compound; symmetry; system; method; result
Fr2LiTlBr6; No. 225; -; r2SCAN+rVV10; "electron DOS effective mass 0.29 mₑ; effective density of states in the conduction band at 300 K 4e+18 cm^-3; E_CB2 − E_CB1 4.49 eV; valence-band hole effective mass 1.8 mₑ; mh* (DOS) 6.9 mₑ; VB effective density of states at 300 K 4.5e+20 cm^-3"
CeEuCu4Si4; No. 123; 151Eu nuclear gamma resonance (NGR) spectrum; DFT (r2SCAN); "Eu Mössbauer isomer shift with respect to EuF3 -7.1 mm/s; Eu quadrupole interaction eQV_zz 2.60 mm/s; europium electric field gradient (Vzz) 2.07 ×10²¹ V/m²; electric field gradient asymmetry η at the europium nucleus 0.00"
K8Pd3H8; No. 12; -; DFT (r2SCAN); "electron DOS effective mass 0.88 mₑ; effective density of states in the conduction band at 300 K 2.1e+19 cm^-3; E_CB2 − E_CB1 0.16 eV; valence-band hole effective mass 4.4 mₑ; mh* (DOS) 9.0 mₑ; VB effective density of states at 300 K 6.8e+20 cm^-3"
SnSiP3; No. 62; -; DFT (r2SCAN); "ratio of absorption cross-section to particle volume for a small sphere suspended in water at wavelengths of 400 to 700 nm 9.7 μm²/μm³; ratio of absorption cross-section to particle volume for a small sphere suspended in water at wavelengths of 700 to 1350 nm 3.7 μm²/μm³"
SmLuS3; No. 63; -; DFT (r2SCAN); energy separation ΔE to the next valence band 0.28 eV
NbV4Mo; No. 216; -; DFT (r2SCAN); atomic volume 14.6 Å^3/atom
RaFe2OS2; No. 59; -; DFT (r2SCAN); "electron effective mass along c 5.3 mₑ; effective electron mass in the b direction 5.3 mₑ; effective mass of electrons along the crystallographic a axis 7.8 mₑ"
AgMnSnSe4; Imma; -; DFT (r2SCAN); "Ag magnetic moment -0.03 μB; Mn magnetic moment 3.98 μB"
NaBi2NbO6; No. 14; -; DFT (r2SCAN); "first-neighbor distance r(Nb–O) 2.00 angstrom; first-neighbor distance r(Bi–O) 2.17 angstrom; first-neighbor distance r(Na–O) 2.40 angstrom"
Au2CuIn; Pmmn; -; DFT (r2SCAN); calculated bandgap 0.00 eV
Sr2AgZn4In3; No. 115; -; DFT (r2SCAN); "ħω_p 5.00 eV; √⟨v_F²⟩ 6.83 ×10⁵ m/s; ρ·λ 15.1 ×10⁻¹⁶ Ω m²; ωp,min 4.32 eV; largest principal value of ωp 5.31 eV; resistivity–mean free path product along the best axis 13.2 ×10⁻¹⁶ Ω m²"
Mn3GaC2; P63/mmc; -; DFT (r2SCAN); magnetic moment 0.00 μB/atom